Cu(acac)2 adsorbed on Al-terminated θ-CuAl2(001) precovered with 1.6 CH3CH(CH2)CH3 per nm², 1.83 nm² cell, acac: acetylacetonate
functional: rev-vdW-DF2
remark: this method missed its lab check on clean surfaces; a bond is so stretched that an adsorbate may be little more than its pieces; the layer rearranges into a lower form than its reference; a pose with a barely broken bond is lower; an adsorbed state may be short-lived; it may split as it lands; it binds differently on the clean surface
adsorption energy difference from the bare surface (positive if weaker): 0.00 eV

lone rhodium atom on a free-standing one-layer GaSe membrane with one missing Se atom in the top face
functional: r²SCAN+rVV10
remark: not checked against measurements; leaving the opening costs more
barrier to cross the sheet from its most stable binding site: 3.95 eV

zinc monoxide (ZnO) (P6₃mc), (101̄0) IDB*, compressed by 3% perpendicular to the plane, with the work term for that constant stress included
functional: HSE06 on r²SCAN geometries
remark: not checked against measurements
fault energy per unit area: 187 mJ/m²

amorphous Al2O3, reaction Al-O + H2S → Al-SH + H-O of one molecule with one Al-O bond, at one 1.75 Å bond picked as typical, with the attacked Al bonded to 4 O, and the leaving O to 3 Al at angles of 123° and 132° to the bond
functional: r²SCAN+rVV10
remark: barely checked against measurements; a learned potential made the glass; other bonds change too; probably about 0.2 eV too low, to judge by coupled cluster on molecules; the search is unsure in glasses with a metal; the attacked bond doesn't fully break
TS energy (relative to the isolated molecule and bare glass): 4.21 eV

bixbyite indium sesquioxide, scandium at the indium position (Sc_In), C2 site of the In sublattice, no net charge, 1x10^20 defects per cm^3
functional: PBEsol (partly with r²SCAN force constants) + T-matrix and Boltzmann transport
remark: the same calculation in r2SCAN missed its lab check
lattice thermal conductivity κL at 300 K for a boundary mean free path of 20 nm: 3.51 W m⁻¹ K⁻¹
lattice thermal conductivity κL at 300 K for a boundary mean free path of 100 nm: 5.89 W m⁻¹ K⁻¹
lattice thermal conductivity κL at 300 K for a boundary mean free path of 1000 nm: 9.92 W m⁻¹ K⁻¹

reaction MoCpN* → MoN* + (Cp)* on Mo(111)
functional: rev-vdW-DF2
remark: DFT didn't follow the whole path
Mo-C separation at the saddle point for the dissociating bond: 2.29 Å
TS imaginary mode frequency with a frozen slab (absolute value): 81 cm-1
net atomic Bader charges summed over the adsorbate in the transition state: -1.22 e
ZPE correction to Ea,fwd: -0.08 eV

wurtzite aluminium nitride, manganese at the aluminum position (Mn_Al), charge state +2, 2 unpaired electrons, free-carrier scattering neglected, defect concentration 1 × 10²⁰ cm⁻³
functional: HSE06 (partly with r²SCAN force constants) + T-matrix and Boltzmann transport
remark: the same calculation in r2SCAN missed its lab check on dopants that give free carriers; the defect's scattering is probably a little low; leaves out scattering by the defect's spin or reorientation
lattice thermal conductivity perpendicular to the c axis at 300 K: 197 W m⁻¹ K⁻¹
lattice thermal conductivity along the c axis at 300 K: 181 W m⁻¹ K⁻¹

aqueous conversion of [Sb(OH)(H2O)4]²⁺ (distorted square pyramidal, singlet) to [Sb(OH)(H2O)5]²⁺ (pentagonal pyramidal, singlet), balanced with H2O(l)
functional: ωB97M-V/SMD//B3LYP-D4 with no outer waters
remark: not checked against measurements
standard Gibbs energy change at 25 °C: -1.9 kJ/mol

hydroxylated β-Ga₂O₃(010) surface (5.8 terminal OH nm⁻², 5.8 bridging OH nm⁻²), reaction O-H* + O-GaEt2* → (O)2GaEt* + C2H6 (later ligand exchange; following O-H* + GaEt3 → O-GaEt2* + C2H6; the grafted Ga is bonded to one O and one OH of the surface), periodic surface cell, 1.37 nm²
functional: transition-state theory on RPBE//r²SCAN+rVV10
remark: r2SCAN+rVV10 missed its lab check on barriers
common logarithm of the reaction rate constant over the barrier (s⁻¹) at T = 100 °C: 6.8
common logarithm of the reaction rate constant over the barrier (s⁻¹) at T = 200 °C: 8.1
common logarithm of the reaction rate constant over the barrier (s⁻¹) at T = 300 °C: 9.0
common logarithm of the reaction rate constant over the barrier (s⁻¹) at T = 400 °C: 9.6

Ir(111) with 8.8 F/nm² on the terrace, etch step *IrF3 + *F → IrF4(g) (the Ir is an adatom, and takes F from the terrace), 1.02 nm^2 surface supercell
functional: rev-vdW-DF2//r²SCAN+rVV10
remark: not checked against measurements; the open-shell product is less sure
reaction energy with the separated products as the final state: 2.82 eV
E_des(product): 2.22 eV
desorption energy of the gaseous product from its lowest adsorbed form found: 2.28 eV

aqueous cleavage of the Si-Si bond of SiH2(OH)-SiH2CH3 (a cluster model of carbon-doped silicon) by OH⁻, 3 additional explicit H₂O, etchant at 1 mol L⁻¹, alternative pathway (associative) rather than the lowest found
functional: PBE0-D3(BJ)/SMD//B3LYP-D4
remark: this method missed its lab check
Gibbs free energy barrier at 25 °C (largest rise from the reactants or any preceding minimum): 67.8 kJ/mol

C(ads) on HfN(100), Hf/N-terminated
functional: rev-vdW-DF2
remark: the program warned about an electronic state
sum of net atomic Bader charges over the adsorbate: -0.72 e
adsorption-induced work function change at a coverage of one adsorbate per 1.03 nm²: 0.31 eV
wavenumber of the stiffest harmonic adsorbate mode: 774 cm-1

oxygen vacancy (V_O) close to the interface between amorphous SiO₂ and amorphous InGaZnO₄ (model 2), layer: amorphous InGaZnO₄, distance from interface 2: 5.5 Å, bonded atoms: 3 Ga + 1 In
functional: DFT-HSE06
remark: one site in one model; this method missed its lab check
isotropic HFCC (115In) of the atom with the largest spin population, charge state +1: 7213.0 MHz

gaseous MoCl4(NH2), name: amidotetrachloromolybdenum
functional: CCSD(T)//ωB97X-D3(BJ)
remark: not checked against measurements
adiabatic IP: 8.90 eV
E(neutral) − E(anion) with both at the neutral equilibrium geometry: 3.43 eV
adiabatic EA: 3.77 eV
anion VDE: 3.91 eV

Al3Ta (I4/mmm), Al-Ta divacancy, D022 structure
functional: DFT-r2SCAN
remark: this method missed its lab check on diffusion in compounds
effective formation energy at 300 °C and exact stoichiometry: 2.91 eV

Pt(111) (clean surface), tricarbonyl(trimethylenemethane)ruthenium adsorbed on a full inhibitor layer of (dimethylamino)trimethylsilane (bound by SiMe3(NMe2) → SiC5H14N* + ½ H2; 1.8 per nm²), simulation cell cross-section 1.67 nm²
functional: rev-vdW-DF2//r²SCAN+rVV10
remark: not checked against measurements; it binds more strongly between the inhibitors
molecular ΔE_ads (negative for binding): -0.43 eV

SrCo2Al9 (P6/mmm), r2SCAN structure
functional: DFT-r2SCAN
Sharvin conductance per unit area through the (0001) plane: 0.269 ×10¹⁵ S/m²
Sharvin conductance per unit area through the (101̄0) plane: 0.186 ×10¹⁵ S/m²
Sharvin conductance per unit area through the (112̄0) plane: 0.182 ×10¹⁵ S/m²
Sharvin conductance per unit area through the (101̄1) plane: 0.262 ×10¹⁵ S/m²

a single Rh adatom at an A step (with a square microfacet), with W in every second site of its edge, of Rh(111)
functional: transition-state theory on PBEsol
remark: the same calculation in r2SCAN+rVV10 missed its lab check on barriers; the added element's arrangement is assumed
per-path rate constant for interlayer hopping down the step at 25 °C: 34000 s⁻¹
per-path rate constant for interlayer hopping down the step at 100 °C: 1.3e+06 s⁻¹
per-path rate constant for interlayer hopping down the step at 250 °C: 8.1e+07 s⁻¹
per-path rate constant for interlayer hopping down the step at 400 °C: 8.1e+08 s⁻¹

InGaZnO₄ quenched into the amorphous state at 3 K ps⁻¹, Zn atom (bonded to 4 O at 1.91 to 2.04 Å), quenched sample no. 2, free of defects
functional: r²SCAN with semicore states
remark: such values missed their lab check; a learned potential made the glass
⁶⁷Zn NMR quadrupolar coupling parameter C_Q: 18.9 MHz

gas-phase reaction Sc(OiPr)3 + NH3 → Sc(NH2)(OiPr)2 + iPrOH
functional: CCSD(T)//PBE0-D3(BJ)
remark: not checked against measurements
enthalpy of reaction at 298 K: 78.9 kJ/mol

rhombohedral germanium(II) telluride, vanadium at the germanium position
functional: r²SCAN+rVV10
Q_Bader(V), q = 0: 1.06 e

short-circuited Cu(111)/wurtzite AlN(0001)/Cu(111) capacitor, tFE = 8 cation layers, Cu (FCC) strained to match the FE, single domain, abrupt metal/FE interfaces
functional: PBEsol with a finer k-mesh on r²SCAN+rVV10 geometries
remark: the same calculation in HSE06 missed its lab check
electron Schottky barrier height with polarization pointing away from the interface: 2.69 eV
electron SBH at the interface on the head side of the polarization vector: 2.30 eV
Φp (P pointing away from the interface): 1.52 eV
EF − EV at the interface that the polarisation points towards: 1.91 eV

the transition state of the gas-phase ligand exchange SiH(CH3)3 + AlCl3 → SiHCl(CH3)2 + Al(CH3)Cl2, singlet path
functional: ωB97X-D3(BJ)
incipient Al–C bond distance: 2.01 Å
Mayer bond order of the incipient Al···C bond: 0.79

amorphous SiBCN with 8 at.% H (Si₂₈B₂₄N₅₄C₈H₁₀ model), reaction B-C + NH3 → B-NH2 + H-C of one molecule with one B-C bond, attack on B (linked to 2 N, 1 C) with C leaving (linked to 2 B, 2 Si, at 99°/111°/118° to the breaking bond), for one representative linkage of 1.55 Å
functional: transition-state theory on r²SCAN+rVV10
remark: not checked against measurements; the glass is a bond-switching model; other bonds change too; this glass's gap and easiest reactions may be those of defects; no tunnelling or back reaction
log10 per-bond rate (s⁻¹, equilibrated with 1 bar of gas, 400 °C): -7.6
log10 per-bond rate (s⁻¹, equilibrated with 1 bar of gas, 900 °C): -1.8